Calculated properties

At the PBE+D4 level, MgCdZn2O4 in Amm2, orthorhombic ([010] axis strained uniaxially by -0.75%) shows a hole eff. mass (directional harmonic avg.) of 0.530 m₀, an energy relative to the unstrained structure of 0.224 meV per atom and an axial stress under uniaxial loading (tensile positive) of -0.676 GPa.
At the DFT-PBEsol level, Cd2Mg6S7Se in Cm, monoclinic shows a hole eff. mass (directional harmonic avg.) of 0.598 m₀.